Calculated properties

amorphous Al₂O₃ surface bearing 7.2 OH groups per nm², reaction B2H6 → B2H6* (in which its B-H bond parts), lateral cell area 1.11 nm², under 10 Pa of gas by transition-state theory on HSE06-D3(BJ)//r2SCAN+rVV10 (remark: r2SCAN+rVV10 missed its lab check on sticking probabilities; one patch of a glass that a learned potential made; other bonds change too; the slab has a lower form; with estimated vibrations) -> lg(k_rev/s⁻¹), T = 250 °C 4.5
zinc-blende ZnS(110), with one H2S for each top Zn, a third of them split into SH and H, etch step *Zn + *SH + HBr(g) → *Zn-Br + H2S(g) (HBr turning SH into H2S), cell area 1.22 nm² by RPBE//r2SCAN+rVV10 (remark: not checked against measurements; includes a rearrangement after desorption; the product is barely a minimum; the reference surface relaxed to a lower form) -> product desorption energy -0.97 eV